Simulation summary

With HSE06 hybrid DFT, we obtain for KVOBr3Cl [P1] (+1.5% biaxial strain in the (001) plane, other dimensions held) a calculated lowest direct band-gap energy E_dir of 2.068 eV. With r2SCAN meta-GGA, we obtain for Mg2ZnO3 [P3m1, No. 156] (at 3 GPa) a calculated lowest direct band-gap energy E_dir of 2.590 eV. Calculations on CaO2 [C2/c] (-4.5% biaxial strain in the (001) plane) with evGW@r2SCAN yield a calculated lowest direct band-gap energy E_dir of 7.353 eV. With SG4, we obtain for Na2Li2SrP2 [R-3m] a calculated lowest direct band-gap energy E_dir of 1.118 eV.